First-principles data

monoclinic Ba₃Ga₂Sb₄ in C2/c; r2SCAN+rVV10; shear modulus μ 16.1 GPa; Young's modulus of elasticity 41.8 GPa; Poisson ratio (ν) 0.30; density 5.37 g/cc; bulk modulus (K) 34.7 GPa; A_U 1.6
monoclinic Rh₇SnBi₂Te₂ in C2/m; DFT (r2SCAN); electric field gradient (EFG) V_zz at tin nuclei -3.35 ×10²¹ V/m²; η_Q(Sn) 0.22; electric field gradient (EFG) V_zz at bismuth nuclei -33.6 ×10²¹ V/m²; η_Q(Bi) 0.30; magnitude of C_Q(Bi) 343 MHz; maximum bismuth nuclear quadrupole resonance (NQR) frequency 56.8 MHz
orthorhombic Y₃CuAu₂Cd₂In in Amm2; DFT (r2SCAN); volume-normalised absorption cross-section of a small spherical particle in water over 400–700 nm 20 μm²/μm³; volume-normalised absorption cross-section of a small spherical particle in water over 700–1350 nm 5.6 μm²/μm³
CoNb3(PO4)6 in P1; r2SCAN+U; elastic stiffness constant C45 4.6 GPa; elastic stiffness constant C46 2.6 GPa; elastic stiffness constant C56 5.5 GPa
tetragonal Mn₂ZnGa in I4/mmm; DFT (r2SCAN); Ga 4p PDOS per atom integrated over occupied states 3.1; Ga 4p-band center vs. E_F (occupied states) -3.59 eV
K3USi2O8 in P-3m1; r2SCAN+U; E_VBM − E_VBM(opposite spin) 0.03 eV; energy separation between the spin-up and spin-down conduction band minima 0.16 eV
cubic PtCd₄ in Im3̄m; DFT (r2SCAN); volume-normalised absorption cross-section of a small spherical particle in water over 400–700 nm 16 μm²/μm³; volume-normalised absorption cross-section of a small spherical particle in water over 700–1350 nm 1.6 μm²/μm³
NaCuCl4 in P21/c; hybrid DFT (HSE06); calculated E_g (direct) 1.85 eV; calculated band gap including spin-orbit coupling 1.77 eV